Computed values

With rev-vdW-DF2//r2SCAN+rVV10, we obtain for the reaction HCl(g) → HCl(surface, split or whole) on Si(100)-p(2×2) + 6.8 HCl/nm², adsorbed on the bare buckled-dimer surface (surface unit cell of 1.18 nm²) (remark: r2SCAN+rVV10 missed its lab check on metals; a rebuilt layer, which a real surface needn't reach) an avg. reaction energy, initial coverage 5.1 nm⁻², final coverage as stated of -0.83 eV.
With HSE06//r2SCAN+rVV10, we obtain for the reaction HI(g) → I(surface) + 1/2 H2(g) on bare buckled-dimer Ge(100), p(2×2) cell, following iodine adsorption to 1.6 × 10¹⁴ cm⁻² (surface unit cell of 1.28 nm²) (remark: r2SCAN+rVV10 missed its lab check on metals) an average reaction energy from zero to this coverage of -1.40 eV.
Calculations on the reaction O(surface) + H2S(g) → S(surface) + H2O(g) on initially bare tetragonal SrTiO3(001), TiO2-ended, after replacing 9.9 O per nm² by S (1.21 nm² cell) with HSE06//r2SCAN+rVV10 (remark: not checked against measurements; a rebuilt layer, which a real surface needn't reach) yield an average reaction energy from zero to this coverage of 0.01 eV and an avg. reaction energy, initial coverage 7.4 nm⁻², final coverage as stated of -0.06 eV.
Calculations on the reaction H(surface) + HI(g) → I(surface) + H2(g) on H-covered 4H-SiC(0001) face (H:Si = 1:1 in the top layer) after 3.1 H per nm² are replaced by I (surface unit cell of 0.98 nm²) with (RPA+rSE)@PBEsol//r2SCAN+rVV10 (remark: r2SCAN+rVV10 missed its lab check on metals; on the hexagonally stacked one of this polytype's two terraces) yield an average reaction energy from zero to this coverage of -0.89 eV.